transition-state theory on RPBE//r2SCAN+rVV10 gives the reaction PH3(g) → PH2* + H* (dissociative adsorption) at the two atoms of one dimer (bare Si and bare Si) on clean Si(001)-(2×1) with one Ge substituted at the closest like top-layer site that is not bonded to the reaction site (2.36 nm² cell) (remark: r2SCAN+rVV10 missed its lab check on barriers; the adsorbed state is at another site) a log10 of the rate constant of crossing the barrier in s⁻¹ (from the adsorbed state, 400 °C) of 7.5, a log10 of the rate constant of crossing the barrier in s⁻¹ (from the adsorbed state, 600 °C) of 8.7, a log10 of the rate constant of crossing the barrier in s⁻¹ (from the adsorbed state, 800 °C) of 9.4 and a log10 of the rate constant of crossing the barrier in s⁻¹ (from the adsorbed state, 1000 °C) of 9.9. ωB97M-V//ωB97X-D3(BJ) predicts that gaseous TiMe2 (name: dimethyltitanium) (remark: the singlet is spin-contaminated, so the true gap is probably about twice this) has an electronic energy of the singlet relative to the triplet of 0.32 eV. r2SCAN+rVV10 predicts that polar o-HfO2 with 6.25% of the cations replaced by Ti ((111) film at -1% biaxial strain, one quasi-random Hf30Ti2O64 cell) has a mean Born effective charge of Ti of 5.17 e, a mean Born effective charge of Hf of 5.23 e and a mean Born effective charge of O of -2.61 e. DFT (LDA) predicts that Pca2₁ ZrO2 with 12.5% Cr on cation sites, compensated by vacancies on 3.12% of O sites (stress-free, one quasi-random Zr28Cr4O62 cell) has a mean static permittivity (at fixed strain) of 24.8, a static permittivity along the long axis a (at fixed strain) of 21.5, a static permittivity along b (at fixed strain) of 25.3 and a static permittivity along the polar axis c (at fixed strain) of 27.7. r2SCAN+rVV10 predicts that a pseudomorphic Al film on Ti(0001) (1 monolayer) (remark: the slab's magnetism may be an artefact) has a work function of 4.43 eV, a shortest distance from the first layer to substrate Ti of 2.85 Å and a magnitude of the top layer's Hirshfeld spin moment per atom of 0.00 μB. transition-state theory on optB88-vdW//r2SCAN+rVV10 gives MoO2Cl2 adsorbed on a full inhibitor layer of 3-hexyne (bound by hexyne + H* → C6H11*; 2.7 per nm²), less one molecule per cell, on amorphous TiO2 surface bearing 4.1 OH groups per nm² (1.46 nm² cell, gas at 10 Pa) (remark: not checked against measurements; one patch of a glass that a learned potential made; with estimated vibrations) a log10 of the equilibrium fractional coverage by the intact molecule, ignoring reactions (400 °C) of -6.1. LC-ωPBE-D3(BJ)/SMD//B3LYP-D4 predicts that the aqueous cleavage of the Si-O bond of Si(OH)-O at a corner of the cube Si8O12, whose other corners bear H (a cluster model of SiO2) by HF2⁻ (3 further explicit waters, etchant at 1 mol/L, associative path) (remark: this method missed its lab check; in ωB97M-V/SMD it lies below a neighboring minimum, so is no barrier from that side) has a Gibbs energy of the first transition state relative to the separated reactants (Si-F forms, 25 °C) of 18.4 kJ/mol. r2SCAN-D4//ωB97X-D3(BJ) gives the gas-phase dissociative ionization e⁻ + ZrCl3(OAc) → ZrCl3⁺ + OAc + 2 e⁻ (remark: not checked against measurements) a thermochemical threshold energy at 0 K of 12.78 eV. ωB97M-V//PBE0-D3(BJ) gives the gas-phase reaction SnCl3(OiPr) → SnHCl3 + Me2CO (remark: not checked against measurements) an activation enthalpy at 298 K (one step) of 183.6 kJ/mol, a Gibbs energy of activation at 298 K and 1 bar (one step) of 186 kJ/mol, a Gibbs energy of activation at 500 K and 1 bar (one step) of 188 kJ/mol and a Gibbs energy of activation at 700 K and 1 bar (one step) of 189 kJ/mol. DD-RSH-CAM gives the O_i defect in Al7 B1 N8 (space group Cm) (an ordered alloy) a distance from the O atom to its nearest neighbour, Al (charge -2) of 1.95 Å. DFT (r2SCAN) predicts that Sc substituting for Al at the coincidence interface of Al3Sc(111) with Si-terminated 3C-SiC(111) (one antisite atom per 1.16 nm², matched at 4:13 surface cells, rotated by 13.9°, SiC strained by 4.1% and 4.1%) (remark: not checked against measurements; an idealized interface, with no sites tried inside the SiC; the conductor would break within itself first; includes a transfer of charge that parted faces wouldn't have) has a free-surface segregation energy from a substitutional site in bulk Al3Sc (negative if bound) (antisite atom on the SiC fracture surface) of -1.08 eV. DFT (r2SCAN) predicts that the P_O defect in cubic CeO2 has a Bader charge of the P atom (defect charge +7) of 3.87 e, a Bader charge of the P atom (defect charge +5) of 2.43 e, a Bader charge of the P atom (defect charge +3) of 1.44 e and a Bader charge of the P atom (defect charge -1) of -0.78 e. PBE0-D3(BJ) predicts that the gas-phase reaction GeBr4 + NH3 → GeBr3(NH2) + HBr (remark: not checked against measurements; the barrier from the reactants' complex may be much higher) has an activation enthalpy at 298 K (one step, from separated reactants) of 58.8 kJ/mol and an activation entropy at 298 K and 1 bar (one step, from separated reactants) of -143 J/(mol K). PBEsol on rescaled r2SCAN geometries predicts that F hopping between interstitial positions in Ag (space group Fm-3m) (remark: not checked against measurements) has a migration barrier for diffusion in three dimensions (without zero-point energy) of 0.31 eV and a migration barrier for diffusion in three dimensions (with zero-point energy from r2SCAN) of 0.31 eV. rev-vdW-DF2//r2SCAN+rVV10 gives the reaction 1/2 F2(g) → F(surface) on RuAl (110) surface, bare before adsorption, with 12.0 × 10¹⁴ F atoms/cm² adsorbed (1.00 nm² cell) (remark: r2SCAN+rVV10 missed its lab check; a rebuilt layer, which a real surface needn't reach; r2SCAN+rVV10's magnetism here may be an artefact) a mean reaction energy (from zero up to this coverage) of -4.08 eV and a mean reaction energy (from 8.0 per nm² up to this coverage) of -4.06 eV. HSE06 + Boltzmann transport with a constant relaxation time gives Ti2CdC MAX phase (r2SCAN structure) (remark: the same calculation in r2SCAN missed its lab check on Hall coefficients for a constant mean free path; a component's sign depends on the scattering that is assumed; so anisotropic that a polycrystal's value can lie far from the mean) an ordinary weak-field Hall coefficient at 295 K (negative if electron-like) (field along a) of 7.07 ×10⁻¹⁰ m³/C, an ordinary weak-field Hall coefficient at 295 K (negative if electron-like) (field along c) of -0.362 ×10⁻¹⁰ m³/C and an ordinary weak-field Hall coefficient at 295 K (negative if electron-like) (averaged over directions) of 4.59 ×10⁻¹⁰ m³/C.